{"formula": "CsLiTeCl6", "sg": "P312", "xc": "DFT (r2SCAN)", "lattice constant a [Å]": 6.655, "lattice constant c [Å]": 7.885}
{"formula": "beta-Yb2Si2O7", "case": "nitrogen-for-oxygen substitution (N_O) (site 1 of 3), with 7.14% nitrogen", "xc": "DFT (r2SCAN)", "remark": "doubtful", "density of states within about 0.4 eV of the Fermi level [states/eV per atom]": 2.295}